{"formula": "Y4Sb3Bi", "sg": "Cmmm", "xc": "PET-OMat-S (machine-learned potential)", "remark": "without LO-TO splitting", "highest Γ-point phonon frequency [1/cm]": 170}
{"formula": "hexagonal LaLuNi₄Ga₂", "sg": "P6̄m2, No. 187", "xc": "r²SCAN", "remark": "without LO-TO splitting", "highest Γ-point phonon frequency [1/cm]": 250}
{"formula": "tetragonal Zr₅NiZn₄", "sg": "P4/mmm, No. 123", "xc": "MACE-MPA-0 (machine-learned potential)", "remark": "without LO-TO splitting", "highest Γ-point phonon frequency [1/cm]": 181}
{"formula": "hexagonal TaCo₃B₂", "sg": "P6/mmm, No. 191", "xc": "PET-OMat-S (machine-learned potential)", "remark": "without LO-TO splitting", "highest Γ-point phonon frequency [1/cm]": 747}
{"formula": "monoclinic Cd₃BiCl₃", "sg": "Pm, No. 6", "xc": "GGA-PBEsol", "remark": "without LO-TO splitting", "highest Γ-point phonon frequency [1/cm]": 254}
{"formula": "rhombohedral Mn₂Fe₂Ni₃", "sg": "R3m, No. 160", "xc": "MEAM (force field)", "remark": "without LO-TO splitting", "highest Γ-point phonon frequency [1/cm]": 276}
{"formula": "rhombohedral Hg₃Zn₄Te₇", "sg": "R3m, No. 160", "case": "R3m atomic arrangement with 43% mixed pairs", "xc": "Stillinger-Weber (force field)", "remark": "without LO-TO splitting", "highest Γ-point phonon frequency [1/cm]": 270}
{"formula": "Pb2CdNSb", "sg": "P4/mmm", "xc": "PET-OMat-S (machine-learned potential)", "remark": "without LO-TO splitting", "highest Γ-point phonon frequency [1/cm]": 487}